{"formula": "amorphous InGaZnO4 of low density (5.24 g/cm³)", "case": "Ga atom (neighbours O at 1.85, 1.88, 2.02 and 2.09 Å; H at 1.68 Å; nearest metal Zn at 3.13 Å; 1.68 Å from the defect) at an O vacancy holding one H (charge -1; as H on metal; the missing O was bonded to 1 In, 1 Ga and 1 Zn; nearest metals Zn at 1.5 Å, Ga at 1.9 Å, In at 2.2 Å, Zn at 2.7 Å and In at 3.1 Å)", "xc": "HSE06 on r2SCAN geometries", "remark": "such values missed their lab check; a learned potential made the glass; metals trap two of the electrons, and in HSE06 such forms are almost never as stable as charge +1; the sign means little, as η is near 1", "C_Q(⁷¹Ga) [MHz]": -12.5, "η (EFG)": 0.93}
{"formula": "amorphous Ga-Zn-O with Ga:Zn = 5:1", "case": "Ga atom (bonded to 5 O; 3.89 Å from the defect) at an O vacancy holding one H (charge +1; as H on metal; the missing O was bonded to 3 Ga; nearest metals Ga at 1.8 Å, Ga at 2.2 Å, Ga at 2.4 Å, Ga at 3.3 Å and Ga at 3.5 Å)", "xc": "r²SCAN", "remark": "such values missed their lab check; a learned potential made the glass", "C_Q(⁷¹Ga) [MHz]": 11.2, "η (EFG)": 0.56}
{"formula": "amorphous 3:1:2 indium-gallium-zinc oxide", "case": "Ga atom (bonded to 4 O at 1.82 to 1.88 Å), sample 4, generated by quenching, no defect introduced", "xc": "LAK on r2SCAN geometries", "remark": "such values missed their lab check; a learned potential made the glass", "C_Q(⁷¹Ga) [MHz]": -13.4}
{"formula": "amorphous 1:1:2 indium-gallium-zinc oxide", "case": "Ga atom (bonded to 6 O; to 5 O without the defect; 3.96 Å from the defect) at interstitial H (charge -1; as H on metal; nearest metals Zn at 1.7 Å, Zn at 1.7 Å, Ga at 2.5 Å, Zn at 3.0 Å and Ga at 3.2 Å)", "xc": "HSE06 on r2SCAN geometries", "remark": "such values missed their lab check; a learned potential made the glass; usually not the lowest form at this charge", "C_Q(⁷¹Ga) [MHz]": 11.0}
{"formula": "amorphous Ga-Zn-O with Ga:Zn = 1:1", "case": "Ga atom (neighbours O at 1.84, 1.86, 1.89 and 1.97 Å; nearest metal Zn at 3.02 Å; 2.04 Å from the defect) at an O vacancy (charge +2; the missing O was bonded to 2 Ga and 1 Zn; nearest metals Ga at 1.9 Å, Ga at 2.0 Å, Zn at 2.2 Å, Zn at 3.1 Å and Ga at 3.2 Å)", "xc": "HSE06 on r2SCAN geometries", "remark": "such values missed their lab check; a learned potential made the glass", "C_Q(⁷¹Ga) [MHz]": 34.1, "η (EFG)": 0.30}
{"formula": "amorphous In-Ga-O with In:Ga = 3:1", "case": "Ga atom (bonded to 5 O; 2.67 Å from the defect) at an O vacancy holding one H (charge +1; as H on metal; the missing O was bonded to 1 In and 2 Ga; nearest metals Ga at 2.1 Å, In at 2.3 Å, Ga at 2.7 Å, Ga at 3.3 Å and In at 3.5 Å)", "xc": "LAK on r2SCAN geometries", "remark": "such values missed their lab check; a learned potential made the glass", "C_Q(⁷¹Ga) [MHz]": 34.1}
{"formula": "amorphous Ga-Zn-O with Ga:Zn = 2:1", "case": "Ga atom (bonded to 4 O at 1.82 to 1.86 Å), sample 2, generated by quenching, no defect introduced", "xc": "HSE06 on r2SCAN geometries", "remark": "such values missed their lab check; a learned potential made the glass", "C_Q(⁷¹Ga) [MHz]": 7.8}
{"formula": "amorphous In-Ga-Zn oxide (In:Ga:Zn = 4:2:3)", "case": "Ga atom (bonded to 4 O; 2.70 Å from the defect) at an O vacancy (charge +2; the missing O was bonded to 2 In, 1 Ga and 1 Zn; nearest metals Zn at 2.0 Å, In at 2.3 Å, In at 2.4 Å, Ga at 2.5 Å and Ga at 2.7 Å)", "xc": "r²SCAN", "remark": "such values missed their lab check; a learned potential made the glass; the sign means little, as η is near 1", "C_Q(⁷¹Ga) [MHz]": -10.7, "η (EFG)": 0.94}
{"formula": "amorphous In-Ga oxide (In:Ga = 1:5)", "case": "Ga atom (bonded to 6 O; to 5 O without the defect; 2.81 Å from the defect) at interstitial H (charge -1; as a hydroxyl; nearest metals Ga at 2.3 Å, Ga at 2.4 Å, In at 2.6 Å, Ga at 2.8 Å and Ga at 3.0 Å)", "xc": "LAK on r2SCAN geometries", "remark": "such values missed their lab check; a learned potential made the glass; metals trap two of the electrons, and in HSE06 such forms are almost never as stable as charge +1", "C_Q(⁷¹Ga) [MHz]": 14.9}
{"formula": "amorphous 2:2:1 indium-gallium-zinc oxide", "case": "Ga atom (bonded to 4 O at 1.81 to 1.89 Å), sample 5, generated by quenching, no defect introduced", "xc": "r²SCAN", "remark": "such values missed their lab check; a learned potential made the glass", "C_Q(⁷¹Ga) [MHz]": 7.0, "η (EFG)": 0.52}
{"formula": "amorphous 2:1:2 indium-gallium-zinc oxide", "case": "Ga atom (with a share of the trapped electrons; neighbours O at 1.90, 1.91 and 1.92 Å; nearest metal Ga at 2.57 Å; 1.36 Å from the defect) at an O vacancy (charge 0; the missing O was bonded to 2 Ga and 1 Zn; nearest metals Ga at 1.4 Å, Ga at 1.7 Å, Zn at 2.0 Å, Zn at 3.0 Å and In at 3.2 Å)", "xc": "r²SCAN", "remark": "such values missed their lab check; a learned potential made the glass", "C_Q(⁷¹Ga) [MHz]": 15.6, "η (EFG)": 0.61}
{"formula": "amorphous In-Ga-O with In:Ga = 1:2", "case": "Ga atom (bonded to 4 O and 1 H; to 4 O without the defect; 1.94 Å from the defect) at interstitial H (charge -1; as H on metal; nearest metals In at 1.8 Å, Ga at 1.9 Å, Ga at 3.2 Å, In at 3.3 Å and Ga at 3.7 Å)", "xc": "r²SCAN", "remark": "such values missed their lab check; a learned potential made the glass; usually not the lowest form at this charge", "C_Q(⁷¹Ga) [MHz]": 12.0, "η (EFG)": 0.26}
{"formula": "amorphous In-Ga-Zn oxide (In:Ga:Zn = 1:2:1)", "case": "Ga atom (with a share of the trapped electrons; neighbours O at 1.90, 1.96 and 2.08 Å; nearest metal Zn at 2.38 Å; 4.02 Å from the defect) at an O vacancy holding one H (charge -1; as H on metal; the missing O was bonded to 1 In, 2 Ga and 1 Zn; nearest metals Zn at 1.8 Å, In at 2.2 Å, Ga at 2.4 Å, Ga at 3.1 Å and Zn at 3.4 Å)", "xc": "LAK on r2SCAN geometries", "remark": "such values missed their lab check; a learned potential made the glass; it may ionize in a larger cell; metals trap two of the electrons, and in HSE06 such forms are almost never as stable as charge +1", "C_Q(⁷¹Ga) [MHz]": -33.3, "η (EFG)": 0.43}
{"formula": "amorphous 2:1:1 indium-gallium-zinc oxide", "case": "Ga atom (bonded to 5 O; 3.91 Å from the defect) at an O vacancy holding one H (charge +1; as H on metal; the missing O was bonded to 4 In; nearest metals In at 2.0 Å, In at 2.3 Å, In at 2.5 Å, In at 2.7 Å and In at 3.6 Å)", "xc": "HSE06 on r2SCAN geometries", "remark": "such values missed their lab check; a learned potential made the glass", "C_Q(⁷¹Ga) [MHz]": 10.1}
{"formula": "amorphous 1:3:2 indium-gallium-zinc oxide", "case": "Ga atom (bonded to 4 O at 1.83 to 1.90 Å) (the higher in coupling of 2 such), sample 1, generated by quenching, no defect introduced", "xc": "LAK on r2SCAN geometries", "remark": "such values missed their lab check; a learned potential made the glass", "C_Q(⁷¹Ga) [MHz]": 14.3}
{"formula": "glassy Ga2O3", "case": "Ga atom (bonded to 4 O at 1.84 to 1.90 Å), sample 1, generated by quenching, no defect introduced", "xc": "r2SCAN with semicore states", "remark": "such values missed their lab check; a learned potential made the glass", "C_Q(⁷¹Ga) [MHz]": 17.6}
{"formula": "amorphous 3:1:1 indium-gallium-zinc oxide", "case": "Ga atom (neighbours O at 1.88, 1.96, 1.96 and 2.01 Å; H at 1.66 Å; nearest metal In at 2.95 Å; 1.66 Å from the defect) at an O vacancy holding one H (charge -1; as H on metal; the missing O was bonded to 3 In and 1 Ga; nearest metals Ga at 1.4 Å, In at 2.0 Å, In at 2.5 Å, In at 3.6 Å and Ga at 3.9 Å)", "xc": "LAK on r2SCAN geometries", "remark": "such values missed their lab check; a learned potential made the glass; metals trap two of the electrons, and in HSE06 such forms are almost never as stable as charge +1", "C_Q(⁷¹Ga) [MHz]": 14.3, "η (EFG)": 0.29}
{"formula": "amorphous In-Ga-Zn oxide (In:Ga:Zn = 1:4:1)", "case": "Ga atom (bonded to 5 O at 1.83 to 2.18 Å), defect-free, quenched sample 1", "xc": "LAK on r2SCAN geometries", "remark": "such values missed their lab check; a learned potential made the glass", "C_Q(⁷¹Ga) [MHz]": -24.5}
{"formula": "amorphous 1:3:6 indium-gallium-zinc oxide", "case": "Ga atom (bonded to 4 O; 3.15 Å from the defect) at an O vacancy holding one H (charge +1; as H on metal; the missing O was bonded to 1 In and 2 Zn; nearest metals Zn at 1.9 Å, In at 2.1 Å, Zn at 2.4 Å, Zn at 3.0 Å and Zn at 3.0 Å)", "xc": "r²SCAN", "remark": "such values missed their lab check; a learned potential made the glass", "C_Q(⁷¹Ga) [MHz]": 10.7, "η (EFG)": 0.38}
{"formula": "amorphous 2:3:1 indium-gallium-zinc oxide", "case": "Ga atom (with a share of the trapped electrons; neighbours O at 1.89, 1.93 and 1.98 Å; nearest metal Ga at 2.59 Å; 1.46 Å from the defect) at an O vacancy (charge 0; the missing O was bonded to 1 In and 2 Ga; nearest metals Ga at 1.5 Å, Ga at 1.5 Å, In at 2.3 Å, Ga at 2.7 Å and Ga at 3.5 Å)", "xc": "r²SCAN", "remark": "such values missed their lab check; a learned potential made the glass", "C_Q(⁷¹Ga) [MHz]": -20.3, "η (EFG)": 0.41}
{"formula": "amorphous 5:1:3 indium-gallium-zinc oxide", "case": "Ga atom (bonded to 5 O; 2.94 Å from the defect) at interstitial H (charge -1; as a hydroxyl; nearest metals Zn at 2.4 Å, In at 2.6 Å, Zn at 2.6 Å, In at 2.7 Å and Zn at 2.9 Å)", "xc": "r²SCAN", "remark": "such values missed their lab check; a learned potential made the glass; it may ionize in a larger cell; metals trap two of the electrons, and in HSE06 such forms are almost never as stable as charge +1; includes a lasting rearrangement of the glass", "C_Q(⁷¹Ga) [MHz]": -5.6, "η (EFG)": 0.67}